DFT results

FePt2Ni6(001) surface (C2/m) (7.2-Å-thick slab) was studied in PBEsol+DMFT, where its maximum dynamically screened moment of a d shell in the paramagnetic state equals 2.692 Bohr magnetons and its maximum equal-time d-shell moment equals 2.870 Bohr magnetons.